According to DFT (r2SCAN), an In atom (neighbours O at 2.06, 2.08 and 2.14 Å; H at 1.71 Å; nearest metal Zn at 3.16 Å; 1.71 Å from the defect) at interstitial H (charge -1; as H on metal; nearest metals In at 1.7 Å, Zn at 2.8 Å, Ga at 3.6 Å and Ga at 3.8 Å) in low-density a-InGaZnO4 (ρ = 4.75 g/cm³) (remark: such values missed their lab check, which had only other elements; a learned potential made the glass; usually not the lowest form at this charge) has a quadrupole coupling C_Q of ¹¹⁵In of -436 MHz and a field-gradient asymmetry η of 0.39.